DFT results

According to r²SCAN, ZnIrSr (Cmcm) has an E_f of -0.31 eV/atom.